At the rev-vdW-DF2//r2SCAN+rVV10 level, the removal of one surface atom as GeH3(g) on Ge(111) terminated with 1 ML H (one per top Ge atom) and carrying an extra 6.4 H/nm² (1.25 nm² surface cell) (remark: not checked against measurements; a rebuilt layer, which a real surface needn't reach; an upper bound) shows an energy required for removal at the least strongly held site found, any ligands being taken from the surface of 2.63 eV. At the r2SCAN+rVV10 level, the removal of one surface atom as SiBr3(g) on initially bare Si(111), with adatoms and rest atoms (2×2), after adsorbing 15.6 Br per nm² (1.53 nm² cell) (remark: not checked against measurements; a rebuilt layer, which a real surface needn't reach; an upper bound) shows an energy required for removal at the least strongly held site found, any ligands being taken from the surface of 1.82 eV.